| Compound | Symmetry | System | Theory | Average lateral strain [%] |
|---|---|---|---|---|
| 3R-tungsten disulfide | - | uniaxially strained by +1.2% along [1-100] | rev-vdW-DF2 | -0.263 |
| CdZn3S3Te | P3m1, #156 | uniaxially strained by -1.5% along [1-100] | DFT-HSE06 | 0.447 |
| anatase hafnium oxide | - | uniaxially strained by +1% along [001] | DFT-r2SCAN | -0.309 |
| Si4C3Ge | I-42m | +0.8% uniaxial strain along [001] | DFT-r2SCAN | -0.194 |
| PbTe | P63/mmc | -1.6% uniaxial strain along [11-20] | DFT-HSE06 | 0.489 |
| InGa4AlSb6 | P3m1, #156 | uniaxially strained by -3% along [11-20] | DFT-r2SCAN | 0.721 |
| VPd7 | I4/mmm | -1% uniaxial strain along [110] | DFT-r2SCAN | 0.319 |
| Sc3Cu2Zn | P4/mmm, #123 | uniaxially strained by +1% along [110] | DFT-r2SCAN | -0.272 |